formula	space group	system	functional	tensile surface stress averaged over directions [N/m]
LaIrSiN	P4/nmm	(001) surface, ending in N over La	r2SCAN	2.1